First-principles data

NiV2S4 (space group C2/m), spin-restricted by r2SCAN meta-GGA -> formation energy from the elements -0.9 eV/atom
KMg4Sb3 (space group R-3m) by r2SCAN+rVV10 -> formation energy from the elements -0.6 eV/atom
Ni3MnO4 (space group Pm-3m) by r2SCAN+U -> formation energy from the elements -1.4 eV/atom
MgBe2N2 (space group P-3m1) by HSEsol -> formation energy from the elements -1.2 eV/atom
sodium dichromate (space group P-31m) by DFT (PBE) -> formation energy from the elements -1.9 eV/atom [experiment: Na2Cr2O7 (P-1): formation enthalpy = -1978.6 kJ/mol (298 K)]
CoHfF6 (space group R-3m) by r2SCAN+U -> formation energy from the elements -3.4 eV/atom
Pd3Ge (space group Pnma) by r2SCAN meta-GGA -> formation energy from the elements -0.4 eV/atom
Ta4W4Mo (space group P-3m1) by r2SCAN meta-GGA -> formation energy from the elements -0.1 eV/atom
Na7Fe6O13 (space group R-3) by r2SCAN+U -> formation energy from the elements -1.7 eV/atom
Ca2MnGe2 (space group C2/m) by r2SCAN meta-GGA -> formation energy from the elements -0.6 eV/atom
MgNi4P2 (space group P42/mnm) by r2SCAN meta-GGA -> formation energy from the elements -0.6 eV/atom
Cs4NiPdO4 (space group C2/m) by r2SCAN+rVV10 -> formation energy from the elements -1.1 eV/atom
Ba3SrCuO5 (space group Cmcm) by r2SCAN meta-GGA -> formation energy from the elements -2.4 eV/atom
Ba2ZrO4 (space group P4/mmm) by r2SCAN+rVV10 -> formation energy from the elements -3.4 eV/atom
CsCoO2 (space group P-1) by r2SCAN+U -> formation energy from the elements -1.4 eV/atom
TiVF6 (space group R-3) by r2SCAN+U -> formation energy from the elements -3.4 eV/atom
beryllium silicon nitride (space group Pmc21) by DFT (PBE) -> formation energy from the elements -1.2 eV/atom
GdCo2Cu3 (space group P6/mmm) by r2SCAN meta-GGA -> formation energy from the elements 0.0 eV/atom
ScIr2Ga (space group I4/mmm) by DFT (PBE) -> formation energy from the elements -0.8 eV/atom
Mn3Si2Te6 (space group P-31c) by r2SCAN meta-GGA -> formation energy from the elements -0.4 eV/atom
lithium borohydride (space group Pmn21) by r2SCAN meta-GGA -> formation energy from the elements -0.4 eV/atom [experiment: LiBH4 (Pnma): formation enthalpy = -45.9 kcal/mol, or -0.332 eV/atom (298.15 K)]
VMn3Rh4 (space group Im-3m) by r2SCAN meta-GGA -> formation energy from the elements -0.4 eV/atom
Mg4Bi3 (space group P63/mmc) by DFT (PBE) -> formation energy from the elements -0.2 eV/atom
NaIr3B2 (space group P6/mmm) by r2SCAN meta-GGA -> formation energy from the elements -0.3 eV/atom